Computed values

LAK on r2SCAN geometries run on a-In2O3, In atom (bonded to 5 O at 2.06 to 2.22 Å) (the higher in coupling of 2 such), defect-free, quenched sample 3 (remark: such values missed their lab check, which had only other elements; a learned potential made the glass) finished: ¹¹⁵In NQCC (C_Q) = 323 MHz
LAK on r2SCAN geometries run on InGaZnO4 (amorphous, low density, 4.75 g/cm³), O atom (bonded to 2 In and 1 Ga; 3.30 Å from the defect) at an O vacancy (charge +2; the missing O was bonded to 3 In; nearest metals In at 2.4 Å, In at 2.6 Å, In at 2.9 Å, Zn at 3.1 Å and In at 4.0 Å) (remark: such values missed their lab check; a learned potential made the glass) finished: NQCC C_Q for ¹⁷O = 4.98 MHz
rev-vdW-DF2 run on (110)-oriented germanium with hydrogen surface termination outside the reaction site, band of the Ge-H stretch of GeH bonded to three Ge (3 modes per cell) at the reacting site after the step Si2H6(g) → Si2H5* + H* (at two bonded surface atoms (bare Ge and bare Ge)), 1.4 nm² cell (remark: the product may have lower forms) finished: mean length of the bonds involved in the stretch = 1.558 Å
rev-vdW-DF2 run on α-Al2O3(0001) (hydroxylated, 15.3 μ-OH/nm²), ordered monolayer of the aminosilane C8H21NSi (O-H* + R-SiMe2(NMe2) → O-SiMe2R* + HNMe2, R = butyl), 3.41 molecules per nm², 2 per cell finished: N_gauche in the tails = 0 per cell, average number of bonds anchoring the adsorbate to the surface = 1 per molecule, mean molecule–substrate silicon–oxygen bond distance = 1.67 Å
PBE0-D3(BJ) on r2SCAN+rVV10 geometries run on boron-doped amorphous silica (4 B per 15 Si, Si30B8O72 supercell), reaction Si-O + HF → Si-F + H-O of one molecule with one Si-O bond, at one 1.63 Å bond picked for a low transition state, with the attacked Si bonded to 4 O, and the leaving O to 2 Si at an angle of 133° to the bond (remark: the same calculation in r2SCAN+rVV10 missed its lab check on reaction energies; the glass is a bond-switching model) finished: energy of reaction from the separated gas molecule and glass, negative when energetically favored = -0.09 eV
r2SCAN meta-GGA run on 4H-carborundum, aluminum-carbon pair (Al(Si)–C(i)), 4H polytype, charge 0, Cs symmetry, local vibrational mode: the highest of 2, mainly a stretch of C-C finished: ¹²C→¹³C isotope shift of the harmonic frequency for the defect's C atom = -34.8 cm⁻¹, harmonic frequency shift on substituting ¹³C for ¹²C at a neighbouring site 1.29 Å from the defect C atom = -34.6 cm⁻¹
r2SCAN+rVV10 run on otherwise H-covered Si(110), band of the Si-H stretch of SiH2 bonded to Cl and Si (2 modes per cell) at the reacting site before the step SiH2Cl* → SiH* + HCl(g) (at two bonded surface atoms (Si-SiH2Cl and Si-H)), 1.3 nm² cell finished: harmonic vibrational frequency (intensity-weighted average) = 2228 cm⁻¹, ν_anh (Morse estimate) = 2150 cm⁻¹, harmonic vibrational frequency upon H-to-D isotopic substitution = 1603 cm⁻¹
transition-state theory on r2SCAN+rVV10 with PBEsol's prefactor run on single Co adatom on the Co/Mo(110) surface alloy with 25% Co in the top layer (remark: not checked against measurements; the added element's arrangement is assumed; the prefactor is assumed, and may be tenfold off) finished: surface exchange rate per path for the adatom at 25 °C = 1.9e-10 s⁻¹, surface exchange rate per path for the adatom at 100 °C = 5.6e-06 s⁻¹, surface exchange rate per path for the adatom at 250 °C = 0.70 s⁻¹, surface exchange rate per path for the adatom at 400 °C = 470 s⁻¹
transition-state theory on r2SCAN+rVV10 run on bare ruthenium(0001), reaction AlEt3 → AlEt2* + Et* (AlEt3 = triethylaluminium) at a full inhibitor layer of (dimethylamino)trimethylsilane (bound by SiMe3(NMe2) → SiC5H14N* + ½ H2; 1.9 per nm²), 1.57 nm² cell, gas at 10 Pa (remark: not checked against measurements; from a constrained structure, not a true saddle; the inhibitors move aside, over an unknown barrier; the product can fall back, so it assumes a further step that takes 1 s; the top may be a constrained point on the way into the layer; with estimated vibrations) finished: log10(r_net / s⁻¹) per site at 150 °C, competing reactions neglected = -1.7, log10(r_net / s⁻¹) per site at 250 °C, competing reactions neglected = -1.9, log10(r_net / s⁻¹) per site at 350 °C, competing reactions neglected = -3.7
HSE06 on r2SCAN geometries run on amorphous In-Ga-Zn oxide (In:Ga:Zn = 4:2:3), In atom (neighbours O at 2.02, 2.10, 2.16, 2.18 and 2.20 Å; nearest metal Ga at 3.04 Å; 3.14 Å from the defect) at interstitial H (charge 0; as H on metal; nearest metals Zn at 1.8 Å, Ga at 2.6 Å, Zn at 2.8 Å, In at 2.8 Å and In at 3.1 Å) (remark: a learned potential made the glass; the structure isn't a minimum in HSE06; this form is never the stable one in HSE06) finished: s-orbital spin population in the atom's PAW sphere = -0.001 electrons, spin-up minus spin-down p occupancy of the atom's PAW sphere = -0.001 electrons, d component of the site-projected spin magnetisation (PAW sphere) = 0.000 electrons
ωB97X-D3(BJ) run on gaseous MoCl2(OH)⁻, quintet, anion of: dichloro(hydroxo)molybdenum finished: ZPE = 0.404 eV, lowest normal-mode frequency (harmonic) = 63 cm⁻¹, maximum harmonic vibrational wavenumber = 3846 cm⁻¹
RPBE//r2SCAN+rVV10 run on α-cristobalite SiO2(101) slab terminated by 4.9 single Si–OH groups per nm² of surface, etch step (*O)TiF3 + HF(g) → *OH + TiF4(g) (HF breaking the last Ti-O back bond; once the site has reacted with 2 HF; Ti in place of the reacting Si atom; the site also has a dative bond to *OH), 1.63 nm² cell (remark: not checked against measurements) finished: initial-state adsorption energy E_ad (negative for binding) = -0.30 eV, E_rxn (non-interacting products minus non-interacting reactants) = -0.47 eV, E(separated products) − E(separated reactants) at the best site found = -0.59 eV, energy of reaction from infinitely separated reactants to surface-bound products prior to desorption = -0.12 eV
transition-state theory on optB88-vdW//r2SCAN+rVV10 run on bare copper(111), reaction nPrCOOH → C4H7O2* + H* (by C-H scission; nPrCOOH = butanoic acid), 0.88 nm² cell, gas at 10 Pa (remark: r2SCAN+rVV10 missed its lab check on sticking probabilities; with estimated vibrations) finished: log10(k/s⁻¹) from the adsorbed state at 250 °C = 0.3
r2SCAN-D4//ωB97X-D3(BJ) run on gas-phase ion-pair formation e⁻ + HfCpBr → HfCp⁺ + Br⁻ + e⁻ (remark: not checked against measurements; a ground state's spin is unsure) finished: thermodynamic energy threshold E_thr at 0 K = 7.50 eV
r2SCAN with a full core hole run on amorphous In-Ga oxide (In:Ga = 1:1), O atom (neighbours Ga at 1.85 Å (which has 5 O), In at 2.01 Å (5 O), In at 2.25 Å (6 O)), defect-free, quenched sample 1, 1 eV broadening, energy scale calibrated to ZnO's measured peak (remark: such values missed their lab check; a learned potential made the glass) finished: O K-edge NEXAFS peak position (5th of 5) = 546.8 eV
ωB97X-D3(BJ) run on gaseous LuF2, name: lutetium difluoride finished: distance from central Lu to ligand F = 1.947 Å, angle F-Lu-F = 118 °